Task: estimate the r2SCAN result for NbTe₂ (niobium(IV) telluride) (P6₃/mmc).
Answer: D_calc 6.58 g/cm3, ΔE vs. competing phases -60 meV/atom, crystal binding energy relative to isolated atoms 4.19 eV atom⁻¹ and density of states at the Fermi level 0.23 per eV per atom
As measured, NbTe2 (hexagonal) has a density of 7.6 g/cm³ (298 K).

Task: estimate the PBEsol result for Ca₂Al₃Si (R3̄m).
Answer: D_calc 2.64 g/cm3 and density of states at the Fermi level 0.43 per eV per atom

Q: What does r²SCAN+rVV10 give for FeB-type lanthanum monosilicide?
A: The D_calc is 5.41 g/cm3 and the crystal binding energy relative to isolated atoms is 5.34 eV atom⁻¹.
In experiments on it, the density is 5.386 g/cm³ (orthorhombic, X-ray density).

Task: estimate the r2SCAN result for PtGa4 (P4/mmm).
Answer: D_calc 8.27 g/cm3 and density of states at the Fermi level 0.313 per eV per atom

Task: estimate the r2SCAN result for KCu4As2 (R-3m).
Answer: D_calc 5.91 g/cm3, ΔE vs. competing phases -19 meV/atom, crystal binding energy relative to isolated atoms 3.39 eV atom⁻¹ and density of states at the Fermi level 0.27 per eV per atom

Task: estimate the r2SCAN result for NaLi₂BN₂ (I4mm).
Answer: D_calc 1.98 g/cm3 and ΔE vs. competing phases 9 meV/atom

Q: What does r2SCAN give for NaCaP (F4̄3m)?
A: The D_calc is 2.02 g/cm3, the ΔE vs. competing phases is -46 meV/atom and the crystal binding energy relative to isolated atoms is 3.18 eV atom⁻¹.

Q: What does r²SCAN+rVV10 give for Rb7Au3W2O8 (Cm)?
A: The D_calc is 4.96 g/cm3, the ΔE vs. competing phases is 127 meV/atom and the crystal binding energy relative to isolated atoms is 4.47 eV atom⁻¹.

Q: What does r²SCAN+rVV10 give for CsRbSnClF3 (Pnma)?
A: The D_calc is 4.30 g/cm3 and the crystal binding energy relative to isolated atoms is 3.89 eV atom⁻¹.

Q: What does r²SCAN+rVV10 give for Rb₂PdAs₂ (Cmcm)?
A: The D_calc is 4.74 g/cm3, the ΔE vs. competing phases is -82 meV/atom and the crystal binding energy relative to isolated atoms is 3.06 eV atom⁻¹.

Q: What does r2SCAN give for ThRhBi (F4̄3m)?
A: The D_calc is 11.53 g/cm3, the ΔE vs. competing phases is -208 meV/atom and the crystal binding energy relative to isolated atoms is 5.53 eV atom⁻¹.

Q: What does r²SCAN+rVV10 give for MoO₃·2H₂O (C2/m)?
A: The D_calc is 2.86 g/cm3, the ΔE vs. competing phases is 19 meV/atom and the crystal binding energy relative to isolated atoms is 4.42 eV atom⁻¹.
When H2MoO4(H2O) (P21/c) is measured, the density is 3.1 g/cm³ (298 K).